Calculated properties

formula & system & theory & remark & 298 K enthalpy referenced to the isolated reactants [kJ mol⁻¹] \\
\hline
reactant complex of the gas-phase oxidative addition Ru(C2H5)Cp(CO) + PH3 → RuH(C2H5)(PH2)Cp(CO) & spin singlet & ωB97M-V//ωB97X-D3(BJ) & not checked against measurements & -105.6 \\
the product complex of the gas-phase protolysis CrO2Cl2 + N2H4 → CrO2(NH2NH)Cl + HCl & singlet & PW6B95-D3(BJ)//ωB97X-D3(BJ) & not checked against measurements; spin-contaminated & -64.5 \\
product complex of the gas-phase ligand exchange Rh(acac)(cod) + SiH3N(CH3)2 → Rh(N(CH3)2)(cod) + SiH3OC(CH3)(CHC(CH3)(O)) & singlet; acac: acetylacetonate, cod: 1,5-cyclooctadiene & PBE0-D3(BJ)//ωB97X-D3(BJ) & not checked against measurements & -36.4 \\
the reactant complex of the gas-phase protolysis Hf(OH)2Cl2 + H2O → Hf(OH)3Cl + HCl & singlet & ωB97M-V//ωB97X-D3(BJ) & not checked against measurements & -62.5 \\
Rh(CO)$_{4}$···OH complex in the exit channel of the gas-phase abstraction reaction between RhH(CO)$_{4}$ and atomic oxygen & spin multiplicity 3 & ωB97M-V//ωB97X-D3(BJ) & not checked against measurements & -227.7 \\
reactant complex of the gas-phase abstraction Al(CH3CH(CH3)O)(CH3)2 + F → Al(CH3C(CH3)O)(CH3)2 + HF & spin-1/2 state & PBE0-D3(BJ)//ωB97X-D3(BJ) & not checked against measurements & -339.8 \\
Hf(CH$_{3}$O)$_{3}$(HCHO)···OH complex in the exit channel of the gas-phase abstraction reaction between Hf(CH$_{3}$O)$_{4}$ and atomic oxygen & spin multiplicity 3 & ωB97M-V//ωB97X-D3(BJ) & not checked against measurements & -110.6 \\
reactant complex of the gas-phase abstraction Pt(CH3)3Cp + F → Pt(CH2)(CH3)2Cp + HF & spin-1/2 state & PBE0-D3(BJ)//ωB97X-D3(BJ) & not checked against measurements & -171.3 \\